DFT results

Crystal & Symmetry & Case & Functional & Result \\
\hline
Ta2SSe3 & P3m1 & - & LDA (VWN) & electronic DOS in a window of about ±0.2 eV centered on the Fermi energy 0.781 states/eV per atom \\
AlLiSi & P4/nmm, no. 129 & - & r2SCAN & electronic DOS in a window of about ±0.2 eV centered on the Fermi energy 0.091 states/eV per atom; polycrystalline shear modulus in the Voigt-Reuss-Hill approximation 25.33 GPa; VRH Young's modulus 64.72 GPa; elastic modulus C$_{11}$ 101.2 GPa; elastic modulus C$_{12}$ 44.22 GPa; elastic modulus C$_{13}$ 16.07 GPa \\
InCu$_2$Ag & F$\bar{4}$3m, no. 216 & under 6 GPa pressure & WC & electronic DOS in a window of about ±0.2 eV centered on the Fermi energy 0.259 states/eV per atom; average Fermi velocity 13.04 10⁵ m/s \\
La2Au4AgPb & R-3m & -3% biaxial strain in the (10-10) plane, other dimensions held & PBE & electronic DOS in a window of about ±0.2 eV centered on the Fermi energy 0.384 states/eV per atom; E$_{strained}$ − E$_{unstrained}$ 23.71 meV atom⁻¹; average in-plane stress (tensile positive) -5.703 GPa \\
TiTaC & R3m & - & r2SCAN & electronic DOS in a window of about ±0.2 eV centered on the Fermi energy 0.650 states/eV per atom; average Fermi velocity 3.763 10⁵ m/s \\
Hf3Nb & Pmm2 & - & r2SCAN & electronic DOS in a window of about ±0.2 eV centered on the Fermi energy 0.868 states/eV per atom; average Fermi velocity 3.571 10⁵ m/s \\
TiVO4 & Cmmm & - & LDA & electronic DOS in a window of about ±0.2 eV centered on the Fermi energy 0.496 states/eV per atom; near-E$_F$ spin polarization 82.48 %; largest on-site spin moment 0.756 μB \\
PdNi & P$\bar{6}$m2, no. 187 & - & LAK & electronic DOS in a window of about ±0.2 eV centered on the Fermi energy 1.021 states/eV per atom; average Fermi velocity 3.032 10⁵ m/s; near-E$_F$ spin polarization -76.37 %; largest on-site spin moment 1.025 μB \\
ReVS4 & No. 187 & - & LDA & electronic DOS in a window of about ±0.2 eV centered on the Fermi energy 0.871 states/eV per atom \\
NbTaC$_2$ & P4/mmm, no. 123 & - & PBEsol & electronic DOS in a window of about ±0.2 eV centered on the Fermi energy 0.328 states/eV per atom; average Fermi velocity 8.665 10⁵ m/s \\
FeB-type TiSi & Pnma & +1.5% uniaxial strain along [001], other dimensions held & AM05 & electronic DOS in a window of about ±0.2 eV centered on the Fermi energy 0.314 states/eV per atom; E$_{strained}$ − E$_{unstrained}$ 3.345 meV atom⁻¹; uniaxial stress σ (positive in tension) 4.684 GPa \\
Al & Im$\bar{3}$m, no. 229 & - & PBEsol & electronic DOS in a window of about ±0.2 eV centered on the Fermi energy 0.426 states/eV per atom; energy relative to fcc 102.8 meV atom⁻¹ \\